Computed values

Compound & Symmetry & System & Theory & Remark & Result \\
\hline
dissociation of adsorbed CH2C into adsorbed CHC and H on the Co/Si-terminated CoSi(100) surface & - & - & harmonic transition-state theory on r²SCAN+rVV10//rev-vdW-DF2 & the same calculation in rev-vdW-DF2 missed its lab check on barriers; the slab's lower magnetic state isn't used & log10 of the forward rate constant in s⁻¹ (200 °C) 5.3; log10 of the forward rate constant in s⁻¹ (300 °C) 6.6; log10 of the forward rate constant in s⁻¹ (400 °C) 7.6; log10 of the backward rate constant in s⁻¹ (300 °C, per site at unit coverages) 10.5 \\
aqueous-phase deprotonation reaction [Ru(C3H3O4)(H2O)4]²⁺ → [Ru(C3H2O4)(H2O)4]⁺ + H⁺ & - & ligand, in any protonation state: malonate & ωB97M-V/C-PCM//B3LYP-D4 with no outer waters and a literature proton hydration energy & the same calculation in ωB97M-V/SMD missed its lab check & pKa at 25 °C -8.1 \\
one tungsten atom incorporated on the scandium sublattice of Al3Sc at 0.2 Å below the Al/Sc-terminated (111) face & - & - & r²SCAN+rVV10 on rescaled rev-vdW-DF2 geometries & the same calculation in rev-vdW-DF2 missed its lab check on pure metals & substitution energy (W taken from solid W, Sc returned to solid Sc) 1.24 eV; segregation energy (from the like site 4.9 Å deep, negative if this site is favored) -0.83 eV \\
surface site with coordination number 5 on α-AlF3(01-12) & - & ligand transfer F* + GaCl3 → Cl* + GaFCl2, which hands Cl to a top Al atom (originally bonded to 5 F), 1.92 nm² supercell & r²SCAN+rVV10 & not checked against measurements; the ligand ends on another atom & reaction energy (from the separated reactants to the separated products) 0.70 eV \\
the aqueous conversion of [Zn(C4H4O4)(H2O)5] (octahedral, singlet, ligand bound by 1 carboxyl O) to [Zn(C4H4O4)(H2O)4] (octahedral, singlet, ligand bound by 2 carboxyl O) & - & balanced by liquid water; ligand, in any protonation state: succinate & PBE0-D3(BJ)/SMD//B3LYP-D4 with no outer waters & not checked against measurements & standard Gibbs energy change at 25 °C 1.1 kJ/mol \\
amorphous SiO2 film surface with an areal OH density of 4.1/nm² & - & reaction O-H* + Hf(NMe2)4 → O-Hf(NMe2)3* + HNMe2 (Hf(NMe2)4 = tetrakis(dimethylamido)hafnium) at a full inhibitor layer of (3-aminopropyl)triethoxysilane (bound by APTES + H* → SiC7H18NO2* + C2H6O; 1.4 per nm²), surface cell area 1.45 nm² & optB88-vdW//r²SCAN+rVV10 & not checked against measurements; one patch of a glass that a learned potential made; the slab has a lower form & reaction energy (from the separated reactants to the adsorbed products) -0.84 eV; reaction energy (from the separated reactants to the separated products) -1.05 eV \\
RuHCl3* → RuCl3* + H* on Ru(0001) & - & - & r²SCAN+rVV10//rev-vdW-DF2 & the same calculation in rev-vdW-DF2 missed its lab check & activation barrier from the adsorbed reactant 0.55 eV \\
isolated Ru adatom on Mo(110) with 25% Pb in the top layer & - & - & r²SCAN+rVV10 & this method missed its lab check on metal adatoms; the adatom is metastable, as it's lower once it enters or rearranges the surface; the added element's arrangement is assumed & adsorption energy from the free atom (negative if bound) -5.260 eV \\
the aqueous cleavage of the Hf-O bond of Hf(OH)3-OHf(OH)3 (a cluster model of HfO2) by H2O2 (keeping its O-O bond) & - & 3 further explicit waters, etchant at 1 mol/L, an alternative to the lowest path found, a path on which the metal first binds the new group & ωB97M-V/C-PCM//B3LYP-D4 & this method missed its lab check; the metal has fewer neighbors than in many solids, so may react far more easily than its film; the metal may hold too few waters; ωB97M-V's barriers on metals are below measured ones; forms with a further bridge, which can be much lower, were left out & Gibbs energy barrier at 25 °C (largest rise from the reactants or any minimum reached first) 83.6 kJ/mol \\
hydroxylated α-Al2O3(0001) surface with 15.3 bridging OH groups per nm² & - & Al atom (bonded to O and 2 C, and to O of the surface) of intact adsorbed AlMe2(OiPr), areal coverage of 0.73 per square nanometer & r²SCAN ΔSCF on r²SCAN+rVV10 geometries & its lab check passed, but had no case like this; its calibration, in a metal, may not carry over & core-level Al 2p3/2 binding energy (from the vacuum level of the adsorbate-free surface, calibrated to one measured line) 77.22 eV \\
AuYSi & P63/mmc & cell and coordinates from the r²SCAN meta-GGA & r²SCAN+SOC & - & product ρλ of resistivity and mean free path (constant mean free path, along a) 21.0 ×10⁻¹⁶ Ω m²; product ρλ of resistivity and mean free path (constant mean free path, along c) 18.6 ×10⁻¹⁶ Ω m²; product ρλ of resistivity and mean free path (constant mean free path, from the conductivity's mean over directions) 20.2 ×10⁻¹⁶ Ω m² \\
aqueous conversion of [TiF4(H2O)2]⁻ (octahedral, doublet) to [TiF4(H2O)]⁻ (trigonal bipyramidal, doublet) & - & balancing H2O in the liquid state & LC-ωPBE-D3(BJ)/SMD//B3LYP-D4 with no outer waters & not checked against measurements & standard Gibbs energy change at 25 °C 7.5 kJ/mol \\